Computed values

## RuPtIr4Si6 (space group I-42m)
r²SCAN results
density of states within about 0.4 eV of the Fermi energy: 0.490 states/eV per atom

## Fe3GaC (space group Pm-3m), ferromagnetic
GGA-PBEsol results
density of states within about 0.4 eV of the Fermi energy: 0.942 states/eV per atom
spin polarization near the Fermi level: -39.50 %
highest spin magnetic moment among all atomic sites: 1.090 μ_B

## TaNbP2 (space group Pmm2)
r²SCAN results
density of states within about 0.4 eV of the Fermi energy: 0.198 states/eV per atom

## HfTaN2 (space group Amm2), uniaxial strain ∥ [001]: +1%
r²SCAN results
density of states within about 0.4 eV of the Fermi energy: 0.307 states/eV per atom
elastic strain energy: 1.759 meV atom⁻¹
uniaxial stress (tension positive): 4.996 GPa

## CaMg14Nb (space group P-6m2), +0.8% biaxial strain in the (0001) plane
GGA-PBEsol results
density of states within about 0.4 eV of the Fermi energy: 0.615 states/eV per atom
elastic strain energy: 0.828 meV atom⁻¹
mean in-plane normal stress in the tension-positive convention: 0.727 GPa

## CoAl2 (space group P-3m1), spin-unpolarized
GGA-PBEsol results
density of states within about 0.4 eV of the Fermi energy: 0.662 states/eV per atom

## CuIn5O8 (space group F-43m), uniaxial strain ∥ [001]: +1.5%
PBEsol+U results
density of states within about 0.4 eV of the Fermi energy: 0.138 states/eV per atom

## HfZrTi2Ge4Si4 (space group C2), +2.4% uniaxial strain along [100], other dimensions held
GGA-PBEsol results
density of states within about 0.4 eV of the Fermi energy: 0.368 states/eV per atom
elastic strain energy: 9.130 meV atom⁻¹
uniaxial stress (tension positive): 8.031 GPa